the gas-phase reaction RuCl2(CO)3 → RuCl2(CO)2 + CO
functional: a collision-limit estimate on ωB97M(2)//PBE0-D3(BJ) with Lindemann falloff
remark: not checked against measurements
log10(k<sub>max</sub> / s⁻¹) at 300 °C in 100 Pa N<sub>2</sub>, with k<sub>max</sub> an upper bound on the rate constant: 3.8

substitutional N at the O site in a-InGaZnO with In:Ga:Zn = 5:1:6, Fermi level at the conduction band edge, reference states ½N<sub>2</sub> and ½O<sub>2</sub>, oxygen site with original nearest neighbors Ga (1.82 Å) and In (2.15, 2.16 Å)
functional: DD-PBE0
remark: a learned potential made the glass; not checked against measurements, and a related check on crystals missed; a single hole may be bound too weakly; one site in one model; may include the glass's own relaxation
formation energy at charge 0: 4.45 eV

a-InGaZnO (In:Ga:Zn = 3:1:1), O atom (neighbours In at 2.07 Å (which has 4 O), In at 2.14 Å (6 O), In at 2.17 Å (6 O); 1.89 Å from the defect) at an O vacancy holding one H (charge +1; as H on metal; the missing O was bonded to 3 In; nearest metals In at 2.1 Å, In at 2.1 Å, In at 2.1 Å, Ga at 3.5 Å and In at 3.8 Å)
functional: LAK on r2SCAN geometries
remark: such values missed their lab check; a learned potential made the glass
nuclear quadrupole coupling constant C_Q of ¹⁷O: 3.99 MHz
asymmetry parameter of the nuclear quadrupole interaction: 0.78

gaseous Zr(NHMe)4, name: tetrakis(methylamido)zirconium
functional: ωB97X-D3(BJ)
Hirshfeld charge of the zirconium atom: 0.70 e
least positive Hirshfeld charge on one methylamido ligand: -0.18 e
most positive Hirshfeld charge on one methylamido ligand: -0.15 e

amorphous TiO<sub>2</sub> with 4.1 OH/nm², reaction O-H* + Ru(dmbd)(CO)3 → O-Ru(CO)3(dmbd·H)* (Ru(dmbd)(CO)3 = tricarbonyl(2,3-dimethylbutadiene)ruthenium), A = 1.46 nm², P = 10 Pa
functional: transition-state theory on r2SCAN+rVV10
remark: this method missed its lab check on sticking probabilities; a lower path may exist; one patch of a glass that a learned potential made; the product can fall back, so it assumes a further step that takes 1 s
base-10 logarithm of the per-site net rate in s⁻¹ at 150 °C, assuming no competing reactions: -7.8
base-10 logarithm of the per-site net rate in s⁻¹ at 250 °C, assuming no competing reactions: -9.2
base-10 logarithm of the per-site net rate in s⁻¹ at 350 °C, assuming no competing reactions: -10.2
base-10 logarithm of the per-site net rate in s⁻¹ at 450 °C, assuming no competing reactions: -10.9

InGaZnO<sub>4</sub> (amorphous, low density, 5.24 g/cm³), O atom (of a hydroxyl; neighbours Zn at 1.98 Å (which has 4 O), In at 2.15 Å (5 O), In at 2.31 Å (4 O); H at 0.967 Å; 0.97 Å from the defect) at interstitial H (charge -1; as a hydroxyl; nearest metals Zn at 2.5 Å, In at 2.7 Å, In at 2.7 Å, Zn at 3.1 Å and In at 3.3 Å)
functional: HSE06 ΔSCF on r2SCAN geometries
remark: a learned potential made the glass; it may ionize in a larger cell; metals trap two of the electrons, and in HSE06 such forms are almost never as stable as charge +1; includes a lasting rearrangement of the glass; without the cell's charged background, about 0.2 eV higher per unit of positive charge
core-electron binding energy shift ΔCEBE of O 1s from the O mean in the defect-free film: 1.06 eV

the gas-phase dissociative electron attachment e⁻ + AuMe(NH3) → Au(NH3)⁻ (as loosely held pieces) + CH3
functional: CCSD(T)//ωB97X-D3(BJ)
remark: not checked against measurements
E<sub>th</sub> (thermochemical, 0 K): 1.33 eV

clean TiN(100), ordered monolayer of the thiol C4H10S (R-SH → RS* + ½ H2, R = butyl), packing density 4.48 molecules/nm², 2 per supercell
functional: rev-vdW-DF2
remark: this kind of calculation missed its lab check
monolayer thickness (top atom of the uncoated surface to top atom of the molecules, excluding H): 6.0 Å

zinc-blende AlAs [F-43m], interstitial W
functional: r2SCAN with HSE06 band edges
remark: a lower state may be missing
lowest stable defect charge state: 0.00 e

Si(100)-(2×1) bearing one H and one OH per dimer, with the OH groups lined up along one side of the row, etch step (*Si)2(*SiH)Si(OH) + HBr(g) → (*Si)2(*SiH)SiBr + H2O(g) (HBr replacing OH), 1.18 nm^2 surface supercell
functional: rev-vdW-DF2//r2SCAN+rVV10
remark: not checked against measurements
energy of adsorption before the reaction step (negative if bound): -0.48 eV
overall reaction energy, separated reactants to separated products: -0.30 eV
ΔE from separated reactants to adsorbed products, prior to desorption: -0.63 eV
desorption energy of the volatile product: 0.34 eV

α-cristobalite SiO<sub>2</sub>(101) slab with single (Q3) silanols at a coverage of 4.9 nm⁻², O atom (in a molecule with no bond to the surface; bonded to C; accepting 2 H bonds from O) of intact adsorbed hexafluoroacetylacetone (enol), surface concentration Γ = 0.61 nm⁻²
functional: HSE06 ΔSCF on r2SCAN+rVV10 geometries
remark: not checked against measurements
core-level O 1s binding-energy shift (relative to O bonded to C in gaseous Hhfac): 0.02 eV

H interstitial in amorphous In-Zn-O (In:Zn = 1:3), sample-averaged, Fermi level at the conduction band minimum (n-type limit), ½H<sub>2</sub> reference
functional: r2SCAN meta-GGA
remark: a learned potential made the glass; the activation energy is too high, to judge by measurements
sum of the lowest formation energy and the long-range migration barrier, charge +1: -0.16 eV